First-principles data

Tm₂Cr₂C₃ (C2/m)
functional: r2SCAN meta-GGA
electrons per atom (filled shells, Tm 5d): 2.0
electrons per atom (filled shells, Cr 3d): 5.0
band centre from the Fermi level (filled shells, Cr 3d): -2.80 eV
electrons per atom (filled shells, C 2p): 3.2
band centre from the Fermi level (filled shells, C 2p): -3.67 eV

La₆CO₅ (C2/m)
functional: r2SCAN meta-GGA
electrons per atom (filled shells, O 2p): 4.8
band centre from the Fermi level (filled shells, O 2p): -5.06 eV

Sr2YbRuO6 (P21/c)
functional: r2SCAN meta-GGA
electrons per atom (filled shells, Yb 5d): 1.3
band centre from the valence band top (filled shells, Yb 5d): -3.08 eV
electrons per atom (filled shells, Yb 4f): 13
band centre from the valence band top (filled shells, Yb 4f): -1.42 eV
electrons per atom (filled shells, Ru 4d): 5.5
band centre from the valence band top (filled shells, Ru 4d): -4.17 eV

C₁₄H₁₄N₄O₆ (P1̄)
functional: r2SCAN+rVV10
electrons per atom (filled shells, N 2p): 3.7
band centre from the valence band top (filled shells, N 2p): -6.02 eV

Ba₂LaAg₂TaO₈ (P4/mmm)
functional: r2SCAN meta-GGA
electrons per atom (filled shells, La 4f): 0.2
band centre from the Fermi level (filled shells, La 4f): -2.62 eV
electrons per atom (filled shells, Ta 5d): 2.4
band centre from the Fermi level (filled shells, Ta 5d): -5.02 eV
electrons per atom (filled shells, O 2p): 5.0
band centre from the Fermi level (filled shells, O 2p): -3.50 eV

La₃Pt₇Ga₄ (C2/m)
functional: r2SCAN meta-GGA
electrons per atom (filled shells, La 5d): 2.1
band centre from the Fermi level (filled shells, La 5d): -3.33 eV
electrons per atom (filled shells, La 4f): 0.2
band centre from the Fermi level (filled shells, La 4f): -2.38 eV
electrons per atom (filled shells, Pt 5d): 9.0
band centre from the Fermi level (filled shells, Pt 5d): -3.40 eV

CdAl₂SiO₆ (C2/c)
functional: r2SCAN meta-GGA
electrons per atom (filled shells, O 2p): 5.2
band centre from the valence band top (filled shells, O 2p): -2.77 eV

SrAuSn₄ (Cmcm)
functional: r2SCAN meta-GGA
electrons per atom (filled shells, Au 5d): 9.6
band centre from the Fermi level (filled shells, Au 5d): -5.32 eV
electrons per atom (filled shells, Sn 5s): 1.6
band centre from the Fermi level (filled shells, Sn 5s): -6.98 eV
electrons per atom (filled shells, Sn 5p): 2.7
band centre from the Fermi level (filled shells, Sn 5p): -2.82 eV

BaCaPt₂Sn₄ (Amm2)
functional: r2SCAN meta-GGA
electrons per atom (filled shells, Sn 5p): 2.9
band centre from the Fermi level (filled shells, Sn 5p): -3.05 eV

Ag2TiTe3 (P21/m)
functional: r2SCAN+rVV10
electrons per atom (filled shells, Ag 4d): 9.8
band centre from the valence band top (filled shells, Ag 4d): -4.97 eV
electrons per atom (filled shells, Ti 3d): 2.8
band centre from the valence band top (filled shells, Ti 3d): -2.25 eV
electrons per atom (filled shells, Te 5s): 1.9
band centre from the valence band top (filled shells, Te 5s): -11.44 eV

Ni2RhZnN (P4/mmm)
functional: r2SCAN meta-GGA
electrons per atom (filled shells, N 2p): 4.2
band centre from the Fermi level (filled shells, N 2p): -7.03 eV

Ru₂AuGa₃ (P4/mmm)
functional: r2SCAN meta-GGA
electrons per atom (filled shells, Ru 4d): 7.5
band centre from the Fermi level (filled shells, Ru 4d): -2.35 eV
electrons per atom (filled shells, Au 5d): 9.6
band centre from the Fermi level (filled shells, Au 5d): -5.56 eV
electrons per atom (filled shells, Ga 4s): 1.0
band centre from the Fermi level (filled shells, Ga 4s): -7.72 eV

Zr₅InSb₂ (I4/mcm)
functional: r2SCAN meta-GGA
electrons per atom (filled shells, Sb 5s): 1.5
band centre from the Fermi level (filled shells, Sb 5s): -10.26 eV
electrons per atom (filled shells, Sb 5p): 3.6
band centre from the Fermi level (filled shells, Sb 5p): -3.67 eV

KLaI₄ (P2/m)
functional: r2SCAN+rVV10
electrons per atom (filled shells, K 3p): 6.0
band centre from the valence band top (filled shells, K 3p): -12.54 eV
electrons per atom (filled shells, La 5d): 1.7
electrons per atom (filled shells, La 4f): 0.2
band centre from the valence band top (filled shells, La 4f): -0.84 eV
electrons per atom (filled shells, I 5p): 5.4

B-type Lu₂Si₂O₇
functional: r2SCAN meta-GGA
electrons per atom (filled shells, O 2p): 5.1
band centre from the valence band top (filled shells, O 2p): -2.86 eV

Sc3Pt2Sn3 (P-62m)
functional: r2SCAN meta-GGA
electrons per atom (filled shells, Sn 5p): 2.9
band centre from the Fermi level (filled shells, Sn 5p): -3.27 eV

Ba₅Bi₅Sb₂ (C2/m)
functional: r2SCAN+rVV10
electrons per atom (filled shells, Ba 5p): 6.0
band centre from the Fermi level (filled shells, Ba 5p): -14.13 eV
electrons per atom (filled shells, Bi 6s): 1.9
band centre from the Fermi level (filled shells, Bi 6s): -10.64 eV
electrons per atom (filled shells, Bi 6p): 4.0
band centre from the Fermi level (filled shells, Bi 6p): -2.07 eV

SnSiF₆ (C2/c)
functional: r2SCAN meta-GGA
electrons per atom (filled shells, Sn 5s): 1.9
band centre from the valence band top (filled shells, Sn 5s): -2.30 eV
electrons per atom (filled shells, Sn 5p): 0.7
band centre from the valence band top (filled shells, Sn 5p): -4.03 eV
electrons per atom (filled shells, Si 3p): 0.7
band centre from the valence band top (filled shells, Si 3p): -5.75 eV

Zr₂IrPt₃Si₄ (P4̄m2)
functional: r2SCAN meta-GGA
electrons per atom (filled shells, Si 3p): 2.9
band centre from the Fermi level (filled shells, Si 3p): -4.81 eV

Y₃Mg₂RhPt₂Zn (Amm2)
functional: r2SCAN meta-GGA
electrons per atom (filled shells, Y 4d): 2.2
band centre from the Fermi level (filled shells, Y 4d): -2.57 eV
electrons per atom (filled shells, Rh 4d): 8.8
band centre from the Fermi level (filled shells, Rh 4d): -2.33 eV
electrons per atom (filled shells, Pt 5d): 9.1
band centre from the Fermi level (filled shells, Pt 5d): -3.59 eV

Fe4IrGa (P4/mmm)
functional: r2SCAN meta-GGA
electrons per atom (filled shells, Fe 3d): 6.7
band centre from the Fermi level (filled shells, Fe 3d): -2.87 eV
electrons per atom (filled shells, Ir 5d): 8.1
band centre from the Fermi level (filled shells, Ir 5d): -3.37 eV
electrons per atom (filled shells, Ga 4s): 1.2
band centre from the Fermi level (filled shells, Ga 4s): -7.69 eV

Ta₃WB₄ (Amm2)
functional: r2SCAN meta-GGA
electrons per atom (filled shells, Ta 5d): 4.0
band centre from the Fermi level (filled shells, Ta 5d): -3.80 eV
electrons per atom (filled shells, W 5d): 4.9
band centre from the Fermi level (filled shells, W 5d): -3.91 eV
electrons per atom (filled shells, B 2p): 2.5
band centre from the Fermi level (filled shells, B 2p): -5.34 eV

Ta₃Al (Cmcm)
functional: r2SCAN meta-GGA
electrons per atom (filled shells, Ta 5d): 4.0
band centre from the Fermi level (filled shells, Ta 5d): -2.09 eV
electrons per atom (filled shells, Al 3p): 2.4
band centre from the Fermi level (filled shells, Al 3p): -3.00 eV

La₃Au₂Ge₂ (C2/m)
functional: r2SCAN meta-GGA
electrons per atom (filled shells, Ge 4s): 1.4
band centre from the Fermi level (filled shells, Ge 4s): -8.33 eV
electrons per atom (filled shells, Ge 4p): 2.9
band centre from the Fermi level (filled shells, Ge 4p): -2.20 eV